Calculated properties

Within one-shot HSE06 on r²SCAN+rVV10 orbitals and geometries, a free-standing (1̄11) slab of monoclinic (P21/c) ZrO₂ with 6 cation layers (bare, doped with 1 Zn for Zr and 1 O vacancy per 44 Å² cell, dopants in the second cation layer) (remark: not checked against measurements) is found to have an E_sol relative to wurtzite ZnO (taken up) and monoclinic ZrO₂ (given off) of 1.601 eV per Zn.